DFT (LDA) gives η-AuSn4 (space group Ccce, orthorhombic) a calculated band gap of 0.00 eV.